DFT results

crystal  space group  system  functional  remark  result
α-cristobalite SiO$_{2}$(101) with OSi(CH3)3 and OH surface densities of 2.4 and 2.4 nm⁻², respectively  -  band of the umbrella of CH3 bonded to Si (the higher in wavenumber of 2 such; 2 modes per cell) at the reacting site after the step O-H* + HfCl4 → O-HfCl3* + HCl, 1.6 nm² cell  r2SCAN+rVV10  such values missed their lab check in r2SCAN+rVV10; one of several forms of this termination; the product may have lower forms  harmonic wavenumber (intensity-weighted mean) 1268 cm-1; harmonic wavenumber with D in place of H 1006 cm-1
beta-trisilicon tetranitride  -  Ge-B pair (Ge$_\text{Si}$–B$_\text{Si}$), charge 0, spin 1/2, about Cs symmetry, nucleus: Ge with 4 N at 1.81 to 1.89 Å, part of the defect, 1.89 Å from the atom with the most spin  PBEsol on HSE06 geometries  the isotropic part lacks core polarization  isotropic ⁷³Ge hyperfine coupling a 10.9 MHz; axial ⁷³Ge hyperfine coupling b (A∥ = a + 2b) 0.39 MHz
α-aluminium oxide  R$\bar{3}$c  Si-C pair (Si$_\text{Al}$–C$_\text{O}$), charge +1, C1 symmetry, local vibrational mode: the only one, shared by the defect's C and Si  r2SCAN meta-GGA  its lab check passed, but had no case like this  isotope shift of the harmonic wavenumber (³⁰Si in place of ²⁸Si at the defect's Si) -6.5 cm-1; isotope shift of the harmonic wavenumber (¹³C in place of ¹²C at the defect's C) -24.4 cm-1
2H-aluminium nitride  -  H-Ca pair (H$_\text{i}$–Ca$_\text{Al}$), net spin 1 μB at charge -1 and 0 μB at charge -2  HISS  one charge is never the lowest (negative U); the pair isn't bound at some charges; from an extrapolated curve; such barriers missed their lab check, and real ones can be far lower  classical capture barrier from the configuration-coordinate curves (hole capture at charge -2) 1.19 eV
two-layer MoSSe stack with atomic planes Se, Mo, S, S, Mo, Se from bottom to top, in AbA AbA stacking  -  under a vertical pressure of 4 GPa, sites lettered from the bottom, anions in capitals  DFT-LDA  not checked against measurements  energy (enthalpy) relative to AbA BcB stacking 229.96 meV per unit cell; interlayer spacing between the facing atomic planes 3.225 Å
clean m-HfO$_{2}$($\bar{1}$11)  -  Si atom (bonded to 2 H and N, and to O of the surface) of intact adsorbed trisilylamine, coverage 0.76 per nm²  r2SCAN+rVV10  at best metastable, as a reacted form is lower  shortest bond length Si-H 1.49 Å; longest bond length Si-H 1.51 Å; bond length Si-N 1.88 Å; bond length Si-O (to the surface) 1.67 Å; height above the adsorbate-free surface's top heavy atom 1.3 Å
Zn$_{2}$SnO$_{4}$ (P$_{4122}$) doped to 3.1×10²¹ cm⁻³ with W on the Sn sublattice (25% of sites)  -  periodic array of neutral dopants, at the undoped r2SCAN lattice, no spin-orbit coupling  HSE06 on r2SCAN geometries  not checked against measurements  share of the conduction band edge on W 4.3 %; spin splitting of the conduction band edge (minority minus majority) 0.012 eV
Si dangling bond (backed by three O) with added O near the interface of SiO2 on Si0.5Ge0.5(001) strained to Si  -  3.2 Å into the amorphous SiO2 from interface 2  HSE06 hybrid DFT  one site in one model; shallow levels aren't counted; a lower structure may be missing; the passivant also bonds to other atoms  stable charge across the gap of Si0.5Ge0.5 -1 e
non-crystalline Ga$_{2}$O$_{3}$  -  O atom (neighbours Ga at 1.86 Å (which has 5 O), Ga at 1.88 Å (4 O), Ga at 2.01 Å (4 O); 2.1 Å from the defect) at an O vacancy (charge +2; the missing O was bonded to 3 Ga; nearest metals Ga at 1.9 Å, Ga at 2.2 Å, Ga at 2.9 Å, Ga at 3.0 Å and Ga at 3.2 Å)  LAK ΔSCF on r2SCAN geometries  not checked against measurements; a learned potential made the glass; includes a lasting rearrangement of the glass; without the cell's charged background, about 0.2 eV higher per unit of positive charge  core-level O 1s binding-energy shift (relative to its element's mean in the defect-free film) 0.69 eV
unsupported 6-cation-layer (010) slab cleaved from ferroelectric o-HfO$_{2}$ (Pca21)  -  polar axis c, 2×1 cell, bare, doped with 1 Si for Hf per 53 Å² cell, dopants in the outermost cation layer at the face with the higher vacuum level before doping  PBEsol on r2SCAN+rVV10 geometries  the same calculation in r2SCAN+rVV10 missed its lab check  segregation energy from the film's middle (negative if favorable) -1.249 eV per Si
(V_O + 2H) defect near the interface of SiO$_{2}$ on the polar surfaces of GaN  -  1.4 Å into the amorphous SiO2 from interface 2, the N face, (000-1), of GaN against SiO2  HSE06 hybrid DFT  one site in one model; not checked against measurements  binding energy (positive if bound) relative to 2 separate atoms of interstitial H 3.9 Å into the amorphous SiO2 (Fermi level at the CBM of GaN) 0.63 eV
polar o-HfO$_{2}$ with 12.5% of the cations replaced by Y and 3.12% of the O sites left vacant as compensation  -  (001) film at -2% biaxial strain, one quasi-random Hf28Y4O62 cell, lowest unconstrained path found for polarization reversal in 32 formula units  HSE06 on r2SCAN+rVV10 geometries  -  computed band gap (at the transition state) 5.7 eV
Ta-terminated θ-TaN(0001) surface, free of adsorbates  -  etch step CH3F(g) → CH3 (on 3 Ta) + F (on 3 Ta) (CH3F breaking its C-F bond), 0.89 nm² cell  RPBE//r2SCAN+rVV10  not checked against measurements; its electronic state is in doubt; the surface is metastable, as it has a lower form  adsorption energy before reaction (negative if bound) 0.09 eV; reaction energy (from the separated reactants to the product) -3.27 eV
4H-carborundum  -  Sn incorporated on the C sublattice, 4H polytype, hexagonal (h) C site, neutral  PBEsol (partly with r2SCAN force constants) + T-matrix  not checked against measurements; from a small supercell, whose images affect the defect strongly  lowest resonant phonon-scattering frequency (sharp or broad, from the scattering phase shifts) 3.7 THz
gaseous InCl2(hfac)  -  name: dichloro(hexafluoroacetylacetonato)indium  B2GP-PLYP-D3(BJ)//ωB97X-D3(BJ)  not checked against measurements  vertical ionization energy 10.66 eV; adiabatic ionization energy 9.94 eV; vertical electron affinity 1.87 eV; adiabatic electron affinity 2.53 eV; anion vertical detachment energy 3.06 eV
the aqueous oxidation of the Si-Si bond of Si(SiH3)3-SiH3 (a cluster model of silicon) by H2O2 with NH3  -  3 further explicit waters, etchant at 1 mol/L, its parts already together, multistep oxidation  LC-ωPBE-D3(BJ)/SMD//B3LYP-D4  this method missed its lab check  Gibbs energy of the reactant complex relative to the separated reactants (25 °C) 26.7 kJ/mol; Gibbs energy of the intermediate relative to the separated reactants (with the bond whole, 25 °C) 57.7 kJ/mol; Gibbs energy of the second transition state relative to the separated reactants (Si-O forms, Si-Si breaks and O-O breaks, 25 °C) 98.8 kJ/mol; Gibbs energy of the product complex relative to the separated reactants (25 °C) -431.6 kJ/mol